Computed values

Within HISS, Sn₃Se₄ (C2/m, monoclinic) is found to have a density of states within about 0.2 eV of the Fermi level of 0.331 states/eV per atom.
Within hybrid DFT (HSE06), EuIrSn₂ (Cmcm, orthorhombic) is found to have a density of states within about 0.2 eV of the Fermi level of 0.312 states/eV per atom, a spin polarisation near the Fermi level of -1.18 % and a largest spin moment on one atom of 6.932 μB.
Within DFT (PBEsol), the (101) facet of Nb₅Se₄ (I4/m, tetragonal) (film 6.4 angstroms in thickness) is found to have a density of states within about 0.2 eV of the Fermi level of 0.599 states/eV per atom.
The (110) facet of TiTaMnIr (F4̄3m, cubic) (film 8.7 angstroms in thickness) was studied in rMS-RPBEl, where its density of states within about 0.2 eV of the Fermi level equals 0.536 states/eV per atom.
The (010) surface of Pd2NiTe6 (C2/m) (8.0 Å film) was studied in DFT (r2SCAN), where its density of states within about 0.2 eV of the Fermi level equals 0.449 states/eV per atom.
The (010) facet of Zr₂AlSi₂ (C2/c, monoclinic) (film 10.4 angstroms in thickness) was studied in DFT (PBEsol), where its density of states within about 0.2 eV of the Fermi level equals 0.466 states/eV per atom.
The (110) facet of Mg₄Sc₃Ag (P4/mmm, tetragonal) (film 12.3 angstroms in thickness) was studied in hybrid DFT (HSE06), where its density of states within about 0.2 eV of the Fermi level equals 0.670 states/eV per atom.
Within DFT (PBEsol), FeZn₂ (Cmcm, orthorhombic) is found to have a density of states within about 0.2 eV of the Fermi level of 0.405 states/eV per atom, a spin polarisation near the Fermi level of -20.20 % and a largest spin moment on one atom of 2.272 μB.
Within vdW-DF-cx, Au2GaSn2 (Cmc21) is found to have a density of states within about 0.2 eV of the Fermi level of 0.249 states/eV per atom.
Within WC, the (110) facet of CsCl-type LaAg (Pm3̄m, cubic) (film 10.6 angstroms in thickness) is found to have a density of states within about 0.2 eV of the Fermi level of 1.168 states/eV per atom.
Within vdW-DF2, the (112̄0) facet of CuZnOS (P3m1, trigonal) (film 5.0 angstroms in thickness) is found to have a density of states within about 0.2 eV of the Fermi level of 0.797 states/eV per atom.
Within mBEEF, a freestanding sheet of AgBrCl (Cm, monoclinic) (4-layer) is found to have a density of states within about 0.2 eV of the Fermi level of 0.755 states/eV per atom.